{"compound": "AlN:Zn,Ti (16.7 and 16.7 cat%, respectively), layered hexagonal structure with the layers fixed flat", "system": "epitaxially strained to the (0001) plane of the wurtzite phase at -2% biaxial strain, single Al₃₂Zn₈Ti₈N₄₈ SQS", "method": "r²SCAN+rVV10", "mean Bader charge on Al atoms [e]": 2.52, "mean Bader charge on Zn atoms [e]": 1.12, "mean Bader charge on Ti atoms [e]": 2.02, "mean Bader charge on N atoms [e]": -2.21}